First-principles data

compound & case & functional & remark & result \\
\hline
Zn-doped tetragonal (P42/nmc) Hf0.5Zr0.5O2 with Zn on 3.12% of cation sites and compensating vacancies on 1.56% of O sites & film constrained in plane to the (111) net of the polar phase, biaxially strained by -2%, own lowest-energy orientation, alloy modeled by one Zr16Hf15ZnO63 SQS & DFT (r2SCAN) & not checked against measurements; the tetragonal cell is distorted, and is tetragonal only on average & calculated VBM–CBM gap (counting any defect levels) 4.42 eV \\
polar orthorhombic (Pca21) HfO2 with Ba on 3.12% of the cation sites and compensating vacancies on 1.56% of the O sites & clamped to the polar phase's (111) plane at +2% biaxial strain, in its own lowest orientation, one quasi-random Hf31BaO63 cell & DFT-LDA & not checked against measurements & calculated VBM–CBM gap (counting any defect levels) 3.95 eV \\
polar orthorhombic (Pca21) HfO2 with Te on 6.25% of the cation sites & stress-free, one quasi-random Hf30Te2O64 cell, uniform polarization reversal with the polar and spacer layers swapping roles & HSE06 on r2SCAN+rVV10 geometries & - & calculated VBM–CBM gap (at the transition state) 4.79 eV \\
wurtzite GaN doped with 25% Fe on the cation sites & zero stress, one Ga36Fe12N48 special quasirandom structure (SQS) & hybrid DFT (HSE06) & this method missed its lab check; an electronic state is unsure & calculated VBM–CBM gap (counting any defect levels) 1.84 eV \\
rutile TiO2–SiO2 with (100) superlattice ordering & (m, n) = (1, 3) cation layers, stress σ = 0, space group P2/m & HSE06 on r2SCAN+rVV10 geometries & not checked against measurements & calculated VBM–CBM gap 2.82 eV \\
polar orthorhombic (Pca21) ZrO2 with Ga on 6.25% of the cation sites, Sc on 6.25% of the cation sites and compensating vacancies on 3.12% of the O sites & stress-free, one quasi-random Zr28Ga2Sc2O62 cell & DFT (PBEsol) & not checked against measurements; the polar phase is strongly distorted & calculated VBM–CBM gap (counting any defect levels) 3.73 eV \\
polar orthorhombic (Pca21) Hf0.5Zr0.5O2 & (111) film at 0% biaxial strain, one quasi-random Hf16Zr16O64 cell & DFT-LDA & not checked against measurements & calculated VBM–CBM gap 4.05 eV \\
Al,Ge-codoped t-HfO2 (P42/nmc) with 12.5% Al and 6.25% Ge on the cation sublattice and 3.12% of O sites vacant for charge compensation & zero stress, one Hf26Al4Ge2O62 special quasirandom structure (SQS) & HSE06 on r2SCAN+rVV10 geometries & not checked against measurements; the tetragonal cell is distorted, and is tetragonal only on average & calculated VBM–CBM gap (counting any defect levels) 5.74 eV \\
monoclinic HfO2 (P21/c) alloyed with Ti at 6.25% of the metal sites & film constrained in plane to the (111) net of the polar phase, biaxially strained by -3%, own lowest-energy orientation, alloy modeled by one Hf30Ti2O64 SQS & HSE06 on r2SCAN+rVV10 geometries & not checked against measurements; the monoclinic phase is strongly distorted & calculated VBM–CBM gap (counting any defect levels) 5.00 eV \\
Sn-doped polar orthorhombic ZrO2 (Pca2₁) with Sn on 3.12% of cation sites & zero stress, one Zr31SnO64 SQS supercell, best unconstrained minimum-energy path found for switching 32 f.u. & HSE06 on r2SCAN+rVV10 geometries & - & calculated VBM–CBM gap (at the transition state) 5.67 eV \\
polar orthorhombic (Pca21) Hf0.5Zr0.5O2 with Ca on 3.12% of the cation sites and compensating vacancies on 1.56% of the O sites & clamped to the polar phase's (111) plane at +1% biaxial strain, in its own lowest orientation, one quasi-random Zr16Hf15CaO63 cell & r2SCAN+rVV10 & not checked against measurements & calculated VBM–CBM gap (counting any defect levels) 3.95 eV \\
zinc blende GaN with Y on 16.7% of the cation sites & stress-free, one quasi-random Ga40Y8N48 cell & HSE06 on r2SCAN+rVV10 geometries & this method missed its lab check & calculated VBM–CBM gap (counting any defect levels) 3.08 eV \\
rock salt GaN with Mg on 25% of the cation sites and Zr on 25% of the cation sites & stress-free, one quasi-random Ga24Mg12Zr12N48 cell & r2SCAN+rVV10 & the same calculation in HSE06 missed its lab check & calculated VBM–CBM gap (counting any defect levels) 2.04 eV \\
Ce-doped tetragonal ZrO2 (P42/nmc) with 9.38% of the cation sites substituted & zero stress, one Zr29Ce3O64 special quasirandom structure (SQS) & hybrid DFT (HSE06) & not checked against measurements & calculated VBM–CBM gap (counting any defect levels) 4.26 eV \\
tetragonal (P42/nmc) Hf0.5Zr0.5O2 with Sr on 3.12% of the cation sites and compensating vacancies on 1.56% of the O sites & clamped to the polar phase's (111) plane at 0% biaxial strain, in its own lowest orientation, one quasi-random Zr16Hf15SrO63 cell & DFT (r2SCAN) & not checked against measurements; the tetragonal cell is distorted, and is tetragonal only on average & calculated VBM–CBM gap (counting any defect levels) 4.51 eV \\
polar orthorhombic ZrO2 (space group Pca2_1) with 6.25% of the cations replaced by Gd and 6.25% by Nb & zero stress, one Zr28Gd2Nb2O64 special quasirandom structure (SQS) & DFT (PBEsol) & not checked against measurements; 4f levels left out & calculated VBM–CBM gap (counting any defect levels) 3.16 eV \\